Computed values

Compound  Space group  Case  observed  Functional  Remark  Result
Bi2O2S  Pnnm  (100) surface, 5.7 Å film  -  SOGGA  -  electron affinity 3.90 eV
ordered In0.75Al0.25Sb  Cm, no. 8  Sb-site Bi (site 6 of 8), 1 out of 16  -  HSE06  doubtful: it includes the strain energy of another functional's geometry  substitution energy 0.39 eV
MgPt2Si2  C2/m  neutral Pt vacancy, 30-atom cell  -  PBEsol  -  density of states within about 0.4 eV of the Fermi level 0.294 states/eV per atom
ordered Mg0.2Zn0.8Se0.8Te0.2  Imm2, no. 44  (010) facet, 6.1 Å thin film  -  PBEsol  -  electron affinity 3.73 eV
MoSi2C3  P63mc, no. 186  neutral Cu interstitial, 48-atom supercell, referenced to the pure elements  -  PET-OMAD-S (machine-learned potential)  -  defect formation energy 2.59 eV
ReCs2FBr5  I4mm, no. 107  (100) facet, 3.7 Å thin film  -  PBEsol  not the ground state  largest spin moment on one atom 1.504 μB
AlPd6La2  R-3m, no. 166  (0001) facet, 11.6 Å thin film  -  MACE-MPA-0 (machine-learned potential)  -  surface energy 0.84 J/m²
SnGeO4  Pmmm  (001) surface, 9.8 Å film  -  PBEsol+D3(BJ)  -  calculated smallest direct gap 1.035 eV
La6AuGa  C2/m  Zn substituting for Au, 1 in 4  -  mBEEF  -  density of states within about 0.4 eV of the Fermi level 0.975 states/eV per atom
Cd3HgSe4  Pm  neutral Hg vacancy, 32-atom cell, from the pure elements  -  BEEF-vdW  doubtful: it includes the strain energy of another functional's geometry  defect formation energy 1.66 eV
MgCr5Se8  F-43m  -  -  HSE06  -  largest spin moment on one atom 3.814 μB
orthorhombic BaSi2  Pnma, no. 62  Si-site Pt (site 2 of 3), 1 out of 16  undoped BaSi2 (orthorhombic, BaSi2 type, Pnma): band gap 1.3 eV (300 K, indirect; one of two listed values)  HSE06  -  calculated widest gap near the Fermi level 0.577 eV; calculated gap between filled and empty levels 0.000 eV